Formula & Symmetry & Case & Method & Remark & Result \\
\hline
Nb2MoO8 & Cmm2 & +3% biaxial strain in the (001) plane, other dimensions held & r2SCAN & - & electron effective mass 2.53 m_0 \\
CTe$_2$ & Pbcn & - & r2SCAN+D3(BJ) & doubtful & electron effective mass 0.70 m_0 \\
intermetallic Au$_9$CuNi$_2$ & Cmmm & - & EAM (force field) & - & min. optical phonon freq. at Γ (imag. as negative) 61.90 cm⁻¹ \\
double perovskite UMgBa$_2$O$_6$ & - & biaxial ε$_∥$ = +2%, (111) plane & PBEsol & - & theoretical E$_{gap}$ 2.07 eV \\